Simulation summary

1. monoclinic HfO2 (space group P21/c), Ba on Hf's site next to Nb on Hf's site, charge 0, spin 1/2, about C1 symmetry, nucleus: Hf with 7 O at 2.00 to 2.77 Å, 2.77 Å from the atom with the most spin: DD-PBE0 on HSE06 geometries (remark: this charge is never the stable one) site spin magnetisation (Voronoi-cell integration) -0.009 electrons